Simulation summary

According to SCAN, K2CdGeTe4 (I-42m) has an average electron effective mass of 0.35 m_e.